Relaxed structures from a DFT study of these cases:
- a Si dangling bond (backed by two Si and one O) with added F near the interface of Al-doped HfO2/SiO2 on Si(001)
- a Si dangling bond (backed by two Si and one O) near the interface of Al-doped HfO2/SiO2 on Si(001)

They can include metastable forms and reference structures, such as a clean host or a free molecule. Learned potentials proposed many of the starting structures, and made any amorphous part.

A periodic cell (Al4FH4Hf30O130Si122, charge -1), relaxed in r2SCAN:
291
Lattice="10.8885 0 0 0 10.8885 0 1.0586 -0.7859 38.2747" pbc="T T T"
O 3.021 2.79 0.099
Si 9.416 9.211 0.278
Si 1.989 1.561 0.405
Si 6.492 0.777 0.545
Si 9.986 4.26 0.471
Si 1.247 6.505 0.523
Si 7.289 6.933 0.548
Si 4.12 3.863 0.638
Si 4.849 9.945 0.631
Si 0.264 2.622 1.67
Si 0.139 8.175 1.693
Si 8.335 10.777 1.703
Si 3.045 -0.019 1.781
Si 5.705 2.612 1.79
Si 2.887 5.421 1.842
Si 8.456 5.394 1.84
Si 5.721 8.13 1.824
Si 9.753 1.273 3.024
Si 1.595 9.48 3.034
Si 7.065 3.999 3.116
Si 4.303 6.775 3.14
Si 4.362 1.322 3.215
Si 1.565 3.974 3.17
Si 9.759 6.838 3.162
Si 7.085 9.429 3.221
Si 0.234 -0.074 4.416
Si 5.692 -0.075 4.522
Si 8.424 2.64 4.451
Si 2.958 2.659 4.524
Si 0.221 5.409 4.459
Si 5.683 5.371 4.465
Si 2.927 8.138 4.471
Si 8.406 8.085 4.575
Si 1.622 1.236 5.797
Si 4.32 4.032 5.849
Si 9.711 4.089 5.783
Si 1.599 6.736 5.833
Si 7.057 1.303 5.85
Si 7.016 6.712 5.896
Si 4.292 9.465 5.877
Si 9.79 9.47 5.852
Si 0.877 3.308 6.498
Si 2.913 -0.093 7.236
Si 8.387 -0.09 7.185
Si 5.665 2.645 7.194
Si 8.364 5.336 7.241
Si 3.033 5.459 7.191
Si 0.222 8.076 7.196
Si 5.673 8.114 7.224
F 10.545 2.164 8.197
Si 1.702 4.118 8.524
Si 4.295 1.288 8.572
Si 6.998 3.968 8.6
Si 9.744 6.72 8.58
Si 4.343 6.773 8.594
Si 1.54 9.418 8.588
Si 7.032 9.467 8.57
Si 9.526 1.068 8.838
Si 5.653 -0.081 9.94
Si 2.905 2.654 9.909
Si 5.641 5.345 9.945
Si 11.14 5.336 9.899
Si 2.905 8.067 9.933
Si 8.358 8.082 9.938
Si 8.235 2.576 10.043
Si 11.046 10.666 10.036
Si 1.538 1.243 11.248
Si 9.752 3.939 11.204
Si 4.274 3.976 11.317
Si 1.561 6.71 11.329
Si 6.985 6.73 11.288
Si 4.27 9.431 11.255
Si 6.938 1.235 11.438
Si 9.667 9.377 11.42
Si 8.434 5.351 12.515
Si 2.938 -0.084 12.601
Si 11.042 2.558 12.603
Si 2.952 5.361 12.688
Si 11.077 8.05 12.727
Si 5.576 8.082 12.659
Si 8.316 -0.125 12.807
Si 5.604 2.637 12.75
Si 1.537 3.939 13.89
Si 7.058 4.083 13.922
Si 9.693 6.667 14.016
Si 1.591 9.453 14.001
Si 4.245 1.234 14.069
Si 9.715 1.261 14.128
Si 4.291 6.702 14.136
Si 6.885 9.403 14.123
Si 10.883 5.05 15.221
Si 6.237 5.854 15.224
Si 7.882 7.585 15.189
Si 0.565 0.189 15.344
Si 2.691 2.467 15.282
Si 8.576 2.979 15.297
Si 3.034 8.251 15.421
Si 5.236 10.492 15.471
O 1.583 1.375 15.827
O 9.762 4 15.787
O 4.141 9.35 15.924
H 3.292 3.138 16.463
O 0.82 5.531 16.54
H 8.222 7.897 16.597
O 7.792 2.607 16.691
O 6.181 5.363 16.799
O 2.291 7.683 16.784
O 11.127 10.345 16.782
O 5.662 0.273 16.896
Si 1.204 6.735 17.524
O 9.719 1.36 17.864
O 10.731 7.53 17.892
Si 8.314 2.097 18.127
Si 10.52 0.005 18.161
O 4.079 5.087 18.249
Si 5.62 5.56 18.28
Si 5.991 0.119 18.471
O 9.541 9.742 18.73
O 7.228 1.116 18.764
O 5.7 7.081 18.803
O 6.48 9.505 18.778
O 1.774 6.093 18.904
O 8.262 7.54 19.005
Si 9.751 8.157 19
O 8.565 3.249 19.237
O 0.707 0.329 19.35
O 6.394 4.648 19.355
Si 2.997 5.179 19.432
Si 6.785 8.083 19.45
O 4.799 0.541 19.485
O 2.537 3.651 19.816
Si 7.605 4.081 20.229
O 10.424 7.988 20.461
O 8.556 5.274 20.825
O 3.645 5.854 20.76
Si 11.179 0.677 20.875
O 9.553 0.934 20.925
O 6.715 8.128 21.066
O 6.869 0.134 21.326
O 0.98 2.065 21.345
Si 2.288 3.029 21.285
Hf 4.907 0.677 21.454
O 6.934 3.224 21.453
Si 8.339 0.43 21.839
O 3.525 2.185 21.922
O 0.648 10.331 21.865
O 1.9 7.845 22.21
O 3.885 10.123 22.204
O 2.013 4.313 22.254
Si 9.091 5.677 22.284
Hf 10.859 8.513 22.265
Hf 2.997 6.285 22.55
Al 7.588 8.485 22.483
O 8.851 9.836 22.504
O 10.641 5.49 22.644
O 8.911 7.288 22.678
O 8.173 1.343 23.194
O 8.153 4.785 23.295
O 5.452 1.429 23.392
Hf 6.84 2.944 23.43
O 4.205 7.542 23.513
Al 0.843 4.431 23.647
Hf 2.897 9.29 23.644
O 6.939 8.949 24.063
O 5.088 3.77 24.341
O 1.959 5.703 24.34
O 0.785 8.742 24.258
Hf 3.782 2.049 24.444
O 1.943 3.038 24.522
O 2.619 0.293 24.585
O 10.361 3.762 24.647
Hf 8.463 -0.289 24.666
O 10.268 0.523 24.655
Hf 8.749 5.082 25.269
O 6.924 6.159 25.282
Hf 5.576 7.889 25.256
Hf 11.185 2.032 25.415
O 7.516 3.403 25.387
O 3.97 9.238 25.421
O 10.197 6.323 25.779
O 7.537 0.839 25.864
O 4.339 6.316 25.937
O 9.226 9.299 26.024
Hf 5.688 4.7 26.141
Hf 10.978 8.201 26.055
Hf 2.511 5.338 26.218
O 4.306 1.426 26.308
Hf 2.971 -0.2 26.674
O 1.548 1.438 26.854
O 3.86 3.969 26.863
O 1.501 6.873 27.041
O 6.328 8.509 27.034
O 1.415 9.37 27.128
Hf 8.051 2.235 27.19
O 10.056 2.244 27.161
O 0.974 4.323 27.168
O 8.664 4.651 27.346
O 6.244 3.225 27.577
O 6.121 5.848 27.893
O 9.929 7.678 27.874
Hf 10.384 5.678 28.016
Hf 8.646 9.271 28.034
O 3.833 9.074 28.208
O 7.918 0.366 28.333
Hf 4.386 2.42 28.283
O 3.127 0.751 28.541
Hf 0.935 2.626 28.483
Hf 5.596 7.668 28.728
Hf 2.03 8.025 28.693
O 3.58 6.599 28.988
O 10.177 9.993 29.046
O 2.732 3.342 29.167
Hf 7.078 4.704 29.2
O 7.956 2.827 29.42
O 7.599 8.259 29.367
O 5.417 0.943 29.472
O 10.795 4.1 29.476
O 11.635 6.605 29.609
O 5.194 3.887 29.812
O 8.89 5.771 29.768
Hf 3.889 -0.535 29.904
Hf 7.388 1.08 30.087
O 1.87 9.514 30.124
Hf 3.572 5.014 30.212
O 11.696 1.53 30.267
O 6.427 6.312 30.442
O 5.032 8.683 30.471
Hf 10.927 -0.395 30.737
Al 8.058 7.097 30.755
O 8.904 0.211 31.126
Hf 10.913 5.365 31.053
O 1.95 4.854 31.446
O 3.806 -0.041 31.79
O 6.542 0.318 31.824
O 4.017 6.162 31.789
Al 1.205 2.225 31.887
O 9.448 6.634 32.038
O 7.461 8.264 32.008
O 10.085 9.182 32.206
O 10.857 3.488 32.345
Hf 5.406 7.643 32.271
O 0.912 7.077 32.511
O 11.447 0.687 32.61
O 2.738 2.498 32.637
Si 5.129 0.033 32.678
Hf 7.963 10.042 32.745
Si 10.365 7.723 32.892
O 7.258 3.471 33.117
Hf 2.542 6.044 33.249
O 6.254 6.077 33.203
O 5.642 9.497 33.25
O 3.501 8.027 33.342
O 5.105 1.423 33.474
O 4.666 3.958 33.522
O 9.142 1.451 33.577
Si 3.923 2.515 33.717
Si 6.174 4.581 33.744
Si 10.668 0.967 34.017
Si 10.933 3.746 34.019
Si 8.272 2.751 34.195
O 1.043 4.951 34.197
O 9.398 3.884 34.544
O 10.085 8.004 34.479
O 11.396 2.282 34.627
O 3.468 -0.407 34.65
O 7.606 -0.445 34.654
Si 3.186 8.891 34.701
O 1.6 8.659 34.943
O 10.64 -0.327 34.952
O 3.479 5.894 34.98
O 3.498 2.137 35.246
O 6.624 4.598 35.278
O 7.476 2.07 35.41
Si 10.994 9.031 35.422
Si 7.077 0.538 35.839
Si 3.872 0.658 35.855
O 4.015 8.253 35.923
O 5.467 0.48 36.124
Si 3.919 6.671 36.315
Si 6.385 4.983 36.814
O 5.351 6.216 36.886
O 10.844 8.932 37.006
O 2.904 0.254 37.097
O 7.872 0.219 37.203
H 10.382 2.92 37.531
O 5.804 3.679 37.533
O 7.772 5.428 37.469
O 2.834 6.505 37.473
H 5.65 8.826 37.487
O 1.268 4.582 38.228
O 9.396 7.248 38.221

A periodic cell (Al4FH4Hf30O130Si122, charge -1), relaxed in r2SCAN:
291
Lattice="10.8885 0 0 0 10.8885 0 1.0586 -0.7859 38.2747" pbc="T T T"
O 3.009 2.807 0.101
Si 9.415 9.215 0.275
Si 1.984 1.57 0.394
Si 9.985 4.265 0.454
Si 1.246 6.523 0.512
Si 7.28 6.937 0.538
Si 6.481 0.778 0.551
Si 4.129 3.862 0.632
Si 4.839 9.944 0.631
Si 0.255 2.624 1.66
Si 0.132 8.173 1.706
Si 8.335 10.785 1.69
Si 3.023 -0.02 1.774
Si 5.677 2.602 1.825
Si 2.911 5.45 1.811
Si 8.441 5.38 1.824
Si 5.721 8.138 1.821
Si 9.745 1.28 3.018
Si 1.581 9.49 3.047
Si 1.576 4.004 3.12
Si 7.057 3.999 3.126
Si 4.307 6.79 3.139
Si 4.307 1.313 3.236
Si 9.734 6.822 3.159
Si 7.08 9.449 3.218
Si 0.214 -0.054 4.429
Si 0.25 5.45 4.426
Si 5.688 -0.064 4.548
Si 8.434 2.643 4.459
Si 2.946 2.695 4.523
Si 5.684 5.386 4.466
Si 2.936 8.156 4.469
Si 8.395 8.1 4.589
Si 1.596 1.284 5.819
Si 9.769 4.111 5.752
Si 1.607 6.766 5.834
Si 7.071 1.305 5.865
Si 4.335 4.042 5.853
Si 7.006 6.718 5.903
Si 4.296 9.46 5.888
Si 9.779 9.484 5.865
Si 0.418 2.9 7.021
Si 2.924 -0.066 7.236
Si 8.345 -0.128 7.191
Si 5.672 2.654 7.21
Si 8.394 5.349 7.23
Si 3.012 5.444 7.183
Si 0.225 8.088 7.211
Si 5.625 8.069 7.256
F 10.279 2.173 8.048
Si 1.696 4.105 8.547
Si 4.304 1.293 8.587
Si 7.017 3.995 8.595
Si 4.295 6.729 8.618
Si 9.749 6.727 8.592
Si 1.568 9.432 8.587
Si 7.017 9.448 8.575
Si 9.019 0.55 9.291
Si 5.676 -0.069 9.944
Si 2.932 2.651 9.93
Si 5.651 5.345 9.949
Si 11.139 5.356 9.916
Si 2.903 8.071 9.941
Si 8.375 8.102 9.94
Si 11.089 -0.199 10.005
Si 8.235 2.606 10.025
Si 9.751 3.939 11.202
Si 1.551 1.241 11.251
Si 4.296 3.979 11.339
Si 7.003 6.738 11.285
Si 4.28 9.442 11.252
Si 6.946 1.27 11.431
Si 1.569 6.719 11.354
Si 9.71 9.399 11.395
Si 8.438 5.346 12.517
Si 2.94 -0.086 12.606
Si 11.042 2.554 12.598
Si 2.962 5.363 12.69
Si 11.076 8.037 12.745
Si 5.587 8.089 12.654
Si 8.328 -0.117 12.763
Si 5.591 2.63 12.777
Si 1.538 3.939 13.883
Si 7.055 4.087 13.924
Si 9.691 6.658 14.027
Si 1.596 9.451 14.005
Si 4.23 1.23 14.087
Si 9.704 1.252 14.116
Si 4.298 6.709 14.131
Si 6.903 9.422 14.106
Si 10.88 5.041 15.221
Si 6.244 5.864 15.218
Si 7.884 7.599 15.182
Si 0.555 0.188 15.335
Si 2.675 2.463 15.287
Si 8.578 2.974 15.291
Si 3.042 8.254 15.42
Si 5.244 10.489 15.464
O 1.553 1.385 15.836
O 9.777 3.975 15.792
O 4.168 9.333 15.93
H 3.274 3.137 16.467
O 0.821 5.527 16.539
H 8.218 7.916 16.592
O 7.792 2.604 16.688
O 6.187 5.372 16.796
O 2.297 7.681 16.783
O 11.116 10.338 16.774
O 5.672 0.272 16.893
Si 1.208 6.732 17.517
O 9.721 1.359 17.868
O 10.735 7.527 17.893
Si 8.316 2.098 18.122
Si 10.52 0.002 18.154
O 4.083 5.086 18.246
Si 5.623 5.565 18.274
Si 5.996 0.121 18.465
O 9.544 9.741 18.734
O 7.23 1.12 18.768
O 5.697 7.084 18.804
O 6.481 9.509 18.783
O 1.776 6.091 18.901
O 8.262 7.539 19.006
Si 9.751 8.155 18.995
O 8.568 3.251 19.234
O 0.711 0.326 19.343
O 6.397 4.653 19.353
Si 3.001 5.178 19.426
Si 6.785 8.084 19.448
O 4.803 0.546 19.482
O 2.547 3.649 19.816
Si 7.608 4.085 20.222
O 10.423 7.984 20.459
O 8.56 5.276 20.822
O 3.646 5.853 20.758
Si 11.183 0.676 20.866
O 9.557 0.936 20.921
O 6.714 8.128 21.065
O 6.871 0.135 21.327
O 0.985 2.062 21.341
Si 2.29 3.03 21.283
Hf 4.911 0.681 21.445
O 6.936 3.228 21.45
Si 8.343 0.434 21.834
O 3.525 2.189 21.933
O 0.65 10.331 21.86
O 1.904 7.848 22.206
O 3.888 10.129 22.2
O 2.01 4.316 22.251
Si 9.091 5.682 22.28
Hf 10.86 8.514 22.257
Hf 2.999 6.287 22.543
Al 7.588 8.489 22.479
O 8.853 9.84 22.501
O 10.641 5.499 22.645
O 8.91 7.292 22.678
O 8.178 1.348 23.189
O 8.153 4.789 23.292
O 5.458 1.432 23.387
Hf 6.844 2.947 23.423
O 4.208 7.546 23.51
Al 0.843 4.437 23.643
Hf 2.899 9.292 23.634
O 6.94 8.954 24.059
O 5.087 3.773 24.34
O 1.961 5.707 24.337
O 0.788 8.744 24.255
Hf 3.783 2.051 24.425
O 1.944 3.043 24.52
O 2.616 0.297 24.58
O 10.362 3.766 24.643
Hf 8.464 -0.286 24.659
O 10.27 0.524 24.652
Hf 5.576 7.894 25.249
Hf 8.749 5.087 25.263
O 6.924 6.163 25.28
Hf 11.187 2.035 25.408
O 7.517 3.408 25.383
O 3.972 9.244 25.415
O 10.198 6.325 25.778
O 7.538 0.843 25.858
O 4.34 6.321 25.934
Hf 10.979 8.206 26.048
O 9.226 9.3 26.017
Hf 5.688 4.703 26.136
Hf 2.513 5.342 26.213
O 4.302 1.435 26.299
Hf 2.972 -0.195 26.663
O 1.546 1.441 26.851
O 3.862 3.979 26.869
O 1.5 6.875 27.038
O 6.333 8.513 27.03
O 1.417 9.373 27.124
Hf 8.052 2.239 27.182
O 10.056 2.249 27.155
O 0.976 4.327 27.166
O 8.663 4.656 27.344
O 6.245 3.228 27.574
O 6.123 5.851 27.891
O 9.926 7.681 27.87
Hf 10.384 5.682 28.007
Hf 8.64 9.271 28.024
O 3.836 9.073 28.204
O 7.918 0.368 28.327
Hf 4.385 2.423 28.275
O 3.13 0.751 28.533
Hf 0.932 2.63 28.475
Hf 5.596 7.671 28.721
Hf 2.031 8.029 28.686
O 3.58 6.6 28.983
O 10.171 9.993 29.042
O 2.731 3.34 29.166
Hf 7.078 4.706 29.197
O 7.956 2.829 29.418
O 7.597 8.262 29.364
O 5.417 0.945 29.469
O 10.793 4.102 29.472
O 11.633 6.609 29.605
O 5.194 3.892 29.809
O 8.891 5.774 29.768
Hf 3.889 -0.532 29.896
Hf 7.388 1.081 30.079
O 1.87 9.517 30.119
Hf 3.57 5.014 30.204
O 11.691 1.53 30.259
O 6.427 6.317 30.442
O 5.033 8.686 30.466
Hf 10.925 -0.395 30.728
Al 8.058 7.101 30.75
Hf 10.91 5.369 31.044
O 8.903 0.212 31.126
O 1.947 4.858 31.442
O 3.806 -0.04 31.784
O 6.544 0.322 31.822
O 4.018 6.16 31.784
Al 1.203 2.226 31.877
O 9.45 6.638 32.036
O 7.463 8.268 32.005
O 10.083 9.187 32.208
O 10.856 3.486 32.339
Hf 5.408 7.643 32.26
O 0.915 7.086 32.509
O 11.45 0.688 32.605
O 2.737 2.5 32.627
Si 5.13 0.033 32.669
Hf 7.963 10.045 32.743
Si 10.366 7.727 32.888
O 7.26 3.471 33.113
Hf 2.539 6.046 33.237
O 6.257 6.078 33.197
O 5.642 9.498 33.245
O 3.502 8.025 33.335
O 5.101 1.419 33.472
O 4.667 3.956 33.514
O 9.145 1.445 33.578
Si 3.921 2.516 33.706
Si 6.174 4.581 33.734
Si 10.675 0.966 34.012
Si 10.934 3.746 34.011
Si 8.275 2.749 34.187
O 1.04 4.952 34.191
O 9.399 3.881 34.539
O 10.093 8.006 34.479
O 3.465 -0.411 34.648
O 11.397 2.283 34.624
O 7.605 -0.443 34.661
Si 3.195 8.885 34.696
O 10.656 -0.327 34.953
O 3.471 5.888 34.976
O 1.612 8.649 34.957
O 3.492 2.14 35.236
O 6.613 4.604 35.272
O 7.473 2.075 35.403
Si 11.004 9.029 35.419
Si 7.069 0.547 35.835
Si 3.867 0.662 35.842
O 4.038 8.245 35.909
O 5.46 0.487 36.123
Si 3.909 6.667 36.308
Si 6.382 4.974 36.809
O 5.318 6.18 36.913
O 10.847 8.93 37.005
O 2.901 0.264 37.09
O 7.85 0.246 37.214
H 10.392 2.93 37.507
O 5.849 3.649 37.533
O 7.765 5.447 37.455
O 2.806 6.538 37.461
H 5.629 8.845 37.486
O 1.272 4.591 38.23
O 9.399 7.247 38.227

A periodic cell (Al4FH4Hf30O130Si122, charge -1), relaxed in r2SCAN:
291
Lattice="10.8885 0 0 0 10.8885 0 1.0586 -0.7859 38.2747" pbc="T T T"
O 2.994 2.779 0.093
Si 9.409 9.19 0.277
Si 1.962 1.546 0.383
Si 9.97 4.244 0.446
Si 1.232 6.496 0.512
Si 7.271 6.919 0.528
Si 6.471 0.766 0.555
Si 4.106 3.841 0.631
Si 4.829 9.93 0.62
Si 0.237 2.601 1.65
Si 0.115 8.129 1.724
Si 8.333 10.771 1.68
Si 5.649 2.585 1.831
Si 2.885 5.418 1.819
Si 8.424 5.361 1.817
Si 5.706 8.116 1.802
Si 3.001 10.839 1.756
Si 9.735 1.264 3.018
Si 1.57 9.461 3.042
Si 1.552 3.964 3.126
Si 7.036 3.987 3.119
Si 4.296 6.769 3.124
Si 4.266 1.289 3.228
Si 9.728 6.76 3.184
Si 7.076 9.422 3.19
Si 0.212 -0.074 4.421
Si 8.404 2.627 4.449
Si 5.673 -0.09 4.504
Si 2.907 2.656 4.544
Si 0.217 5.357 4.474
Si 5.664 5.373 4.466
Si 2.919 8.114 4.462
Si 8.395 8.085 4.571
Si 7.028 1.291 5.83
Si 4.306 4.024 5.849
Si 9.735 4.01 5.833
Si 1.586 6.715 5.82
Si 4.295 9.447 5.848
Si 9.78 9.469 5.849
Si 1.544 1.272 5.863
Si 7.006 6.716 5.888
Si 2.958 -0.069 7.211
Si 8.389 -0.043 7.191
Si 0.207 2.677 7.209
Si 5.665 2.653 7.195
Si 8.38 5.347 7.234
Si 2.954 5.382 7.196
Si 0.253 8.076 7.197
Si 5.635 8.086 7.234
Si 4.306 1.306 8.58
Si 9.719 1.354 8.562
Si 1.606 4.017 8.558
Si 6.996 4.002 8.587
Si 4.293 6.708 8.594
Si 9.745 6.726 8.587
Si 1.645 9.426 8.559
Si 7.017 9.469 8.561
F 9.866 9.559 8.746
Si 10.961 10.67 9.821
Si 5.671 -0.066 9.936
Si 2.905 2.624 9.95
Si 8.348 2.641 9.935
Si 11.136 5.367 9.924
Si 2.946 8.073 9.938
Si 5.635 5.343 9.954
Si 8.358 8.106 9.964
Si 1.492 1.18 11.189
Si 9.763 3.975 11.227
Si 4.278 3.981 11.317
Si 1.575 6.748 11.334
Si 6.977 6.743 11.286
Si 4.295 9.447 11.263
Si 7.034 1.27 11.356
Si 9.678 9.453 11.432
Si 8.428 5.373 12.523
Si 2.928 -0.073 12.578
Si 11.065 2.552 12.574
Si 5.656 2.637 12.695
Si 2.959 5.379 12.688
Si 5.586 8.095 12.67
Si 11.081 8.097 12.72
Si 8.33 -0.088 12.823
Si 1.539 3.946 13.872
Si 7.065 4.089 13.92
Si 4.277 1.238 14.018
Si 9.703 6.696 14
Si 1.609 9.466 14.002
Si 9.74 1.294 14.132
Si 4.295 6.72 14.142
Si 6.894 9.426 14.125
Si 2.732 2.483 15.239
Si 10.893 5.074 15.202
Si 6.243 5.865 15.216
Si 7.891 7.601 15.184
Si 0.596 0.213 15.336
Si 8.594 3.002 15.298
Si 3.042 8.271 15.431
Si 5.242 10.51 15.461
O 1.64 1.382 15.805
O 9.761 4.046 15.788
O 4.149 9.372 15.93
H 3.346 3.153 16.414
O 0.842 5.56 16.515
H 8.23 7.904 16.595
O 7.812 2.626 16.695
O 6.185 5.377 16.795
O 2.304 7.71 16.802
O 11.159 10.378 16.782
O 5.663 0.302 16.887
Si 1.212 6.75 17.517
O 9.743 1.384 17.875
O 10.734 7.536 17.89
Si 8.329 2.108 18.127
Si 10.538 0.022 18.157
O 4.079 5.093 18.245
Si 5.62 5.568 18.273
Si 5.996 0.137 18.457
O 9.549 9.759 18.708
O 7.246 1.116 18.756
O 5.7 7.086 18.804
O 6.465 9.517 18.768
O 1.769 6.093 18.898
O 8.261 7.562 19.002
Si 9.751 8.176 18.987
O 8.568 3.255 19.248
O 6.391 4.651 19.348
O 0.718 0.33 19.359
Si 2.995 5.183 19.425
Si 6.781 8.098 19.442
O 4.811 0.569 19.48
O 2.54 3.655 19.817
Si 7.599 4.09 20.226
O 10.419 8.013 20.454
O 8.544 5.287 20.823
O 3.64 5.858 20.756
Si 11.183 0.681 20.88
O 9.557 0.937 20.926
O 6.71 8.145 21.059
O 6.87 0.145 21.324
Si 2.287 3.036 21.285
Hf 4.91 0.69 21.445
O 0.981 2.07 21.352
O 6.926 3.234 21.453
Si 8.34 0.439 21.837
O 3.523 2.196 21.931
O 0.65 10.339 21.877
O 1.899 7.855 22.202
O 3.884 10.136 22.196
O 2.007 4.32 22.254
Si 9.083 5.688 22.28
Hf 10.854 8.518 22.259
Hf 2.994 6.294 22.542
Al 7.581 8.496 22.477
O 8.848 9.845 22.506
O 10.635 5.506 22.636
O 8.904 7.299 22.675
O 8.175 1.352 23.193
O 8.15 4.793 23.293
O 5.454 1.435 23.39
Hf 6.839 2.949 23.426
O 4.203 7.552 23.506
Al 0.835 4.448 23.64
Hf 2.893 9.3 23.63
O 6.933 8.953 24.06
O 5.085 3.774 24.343
O 1.949 5.721 24.331
O 0.783 8.746 24.255
Hf 3.781 2.054 24.433
O 1.951 3.065 24.54
O 2.61 0.304 24.579
O 10.359 3.769 24.637
Hf 8.465 -0.285 24.662
O 10.267 0.532 24.655
Hf 5.568 7.894 25.249
Hf 8.742 5.087 25.266
O 6.919 6.162 25.282
Hf 11.185 2.043 25.412
O 7.515 3.406 25.385
O 3.965 9.247 25.412
O 10.195 6.32 25.776
O 7.533 0.839 25.86
O 4.332 6.315 25.929
Hf 10.979 8.198 26.048
O 9.227 9.298 26.017
Hf 5.683 4.703 26.14
Hf 2.504 5.326 26.203
O 4.3 1.43 26.302
Hf 2.966 -0.197 26.664
O 1.541 1.436 26.853
O 3.859 3.974 26.871
O 1.499 6.863 27.037
O 6.326 8.509 27.03
O 1.415 9.364 27.124
Hf 8.047 2.233 27.184
O 10.051 2.246 27.155
O 0.969 4.316 27.165
O 8.659 4.653 27.346
O 6.242 3.224 27.575
O 6.119 5.847 27.893
O 9.926 7.675 27.869
Hf 10.383 5.675 28.01
Hf 8.64 9.265 28.025
O 3.833 9.068 28.204
O 7.916 0.362 28.328
Hf 4.383 2.418 28.278
O 3.126 0.746 28.535
Hf 0.929 2.622 28.48
Hf 5.593 7.667 28.722
Hf 2.03 8.019 28.685
O 3.579 6.597 28.987
O 10.169 9.986 29.044
O 2.726 3.334 29.167
Hf 7.076 4.701 29.198
O 7.951 2.823 29.42
O 7.596 8.255 29.363
O 5.414 0.94 29.47
O 10.79 4.095 29.473
O 11.632 6.6 29.606
O 5.189 3.887 29.808
O 8.889 5.768 29.768
Hf 3.885 -0.54 29.897
Hf 7.385 1.074 30.082
O 1.867 9.508 30.118
Hf 3.566 5.008 30.204
O 11.686 1.519 30.262
O 6.426 6.31 30.444
O 5.032 8.68 30.467
Hf 10.921 -0.406 30.732
Al 8.057 7.094 30.751
Hf 10.908 5.361 31.047
O 8.899 0.201 31.127
O 1.944 4.85 31.444
O 3.802 -0.051 31.785
O 6.54 0.314 31.823
O 4.015 6.152 31.784
Al 1.195 2.214 31.88
O 9.447 6.629 32.038
O 7.462 8.259 32.006
O 10.08 9.177 32.211
O 10.85 3.476 32.34
Hf 5.407 7.632 32.26
O 0.912 7.075 32.511
O 11.443 0.676 32.61
O 2.73 2.488 32.624
Si 5.125 0.024 32.671
Hf 7.957 10.037 32.747
Si 10.363 7.717 32.892
O 7.253 3.46 33.113
Hf 2.537 6.034 33.24
O 6.252 6.067 33.198
O 5.642 9.489 33.245
O 3.504 8.012 33.338
O 5.096 1.412 33.471
O 4.657 3.948 33.506
O 9.138 1.434 33.581
Si 3.914 2.506 33.703
Si 6.165 4.569 33.732
Si 10.668 0.954 34.018
Si 10.927 3.736 34.012
Si 8.268 2.738 34.188
O 1.035 4.942 34.19
O 9.391 3.872 34.539
O 10.089 7.995 34.482
O 3.467 -0.423 34.64
O 11.39 2.273 34.626
O 7.599 -0.452 34.665
Si 3.192 8.874 34.696
O 1.607 8.643 34.947
O 10.649 -0.338 34.961
O 3.465 5.876 34.98
O 3.484 2.129 35.231
O 6.594 4.585 35.273
O 7.466 2.066 35.404
Si 11.002 9.017 35.423
Si 7.061 0.539 35.837
Si 3.859 0.651 35.838
O 4.025 8.233 35.916
O 5.451 0.478 36.122
Si 3.901 6.654 36.314
Si 6.368 4.957 36.81
O 5.314 6.171 36.914
O 10.858 8.905 37.01
O 2.885 0.246 37.076
O 7.838 0.243 37.219
O 7.759 5.42 37.446
H 10.375 2.911 37.5
O 5.826 3.638 37.537
O 2.8 6.518 37.467
H 5.632 8.84 37.47
O 1.256 4.57 38.22
O 9.387 7.231 38.216
